DFT results

Q: What does LAK on r2SCAN geometries give for a Zn atom (bonded to 4 O; 3.21 Å from the defect) at interstitial H (charge -1; as H on metal; nearest metals Ga at 1.6 Å, Zn at 1.8 Å, Ga at 3.0 Å, Zn at 3.2 Å and Ga at 3.3 Å) in low-density a-InGaZnO$_{4}$ model with ρ = 5.24 g·cm⁻³ (remark: such values missed their lab check; a learned potential made the glass; usually not the lowest form at this charge)?
A: The QCC C_Q for Zn-67 is -10.7 MHz.

Task: estimate the HSE06 on r2SCAN geometries result for a Zn atom (bonded to 4 O; 2.97 Å from the defect) at interstitial H (charge -1; as H on metal; nearest metals Zn at 1.6 Å, Zn at 1.7 Å, Zn at 2.7 Å, Zn at 3.0 Å and Zn at 3.0 Å) in amorphous In-Ga-Zn oxide (In:Ga:Zn = 1:3:6) (remark: such values missed their lab check; a learned potential made the glass; usually not the lowest form at this charge).
Answer: QCC C_Q for Zn-67 33.4 MHz

Task: estimate the r²SCAN result for a Zn atom (bonded to 4 O; to 5 O without the defect; 2.29 Å from the defect) at an O vacancy holding one H (charge -1; as H on metal; the missing O was bonded to 1 In, 1 Ga and 2 Zn; nearest metals In at 1.8 Å, Zn at 2.0 Å, Zn at 2.3 Å, Ga at 2.7 Å and Ga at 3.5 Å) in amorphous In-Ga-Zn oxide (In:Ga:Zn = 2:1:1) (remark: such values missed their lab check; a learned potential made the glass; it may ionize in a larger cell; metals trap two of the electrons, and in HSE06 such forms are almost never as stable as charge +1).
Answer: QCC C_Q for Zn-67 -22.6 MHz and electric field gradient asymmetry parameter 0.77

Task: estimate the r²SCAN result for a Zn atom (bonded to 3 O; to 4 O without the defect; 3.22 Å from the defect) at an O vacancy (charge 0; the missing O was bonded to 1 In, 1 Ga and 1 Zn; nearest metals Zn at 1.5 Å, Ga at 1.7 Å, In at 2.7 Å, Zn at 3.2 Å and Zn at 3.4 Å) in a-In–Ga–Zn–O with cation ratio In:Ga:Zn = 5:1:6 (remark: such values missed their lab check; a learned potential made the glass; it may ionize in a larger cell).
Answer: QCC C_Q for Zn-67 50.0 MHz and electric field gradient asymmetry parameter 0.56

Q: What does LAK on r2SCAN geometries give for a Zn atom (bonded to 4 O; 2.77 Å from the defect) at an O vacancy holding one H (charge +1; as H on metal; the missing O was bonded to 2 In and 2 Zn; nearest metals In at 1.9 Å, Zn at 2.5 Å, In at 2.6 Å, Zn at 3.0 Å and Zn at 3.4 Å) in a-In–Ga–Zn–O with cation ratio In:Ga:Zn = 1:1:2 (remark: such values missed their lab check; a learned potential made the glass)?
A: The QCC C_Q for Zn-67 is -32.5 MHz.

Q: What does r²SCAN give for a Zn atom (bonded to 4 O; 2.64 Å from the defect) at an O vacancy (charge +2; the missing O was bonded to 2 In and 2 Zn; nearest metals Zn at 1.8 Å, Zn at 2.4 Å, In at 2.6 Å, Zn at 2.6 Å and In at 2.7 Å) in amorphous In-Zn oxide (In:Zn = 1:3) (remark: such values missed their lab check; a learned potential made the glass; the sign means little, as η is near 1)?
A: The QCC C_Q for Zn-67 is -17.7 MHz and the electric field gradient asymmetry parameter is 0.98.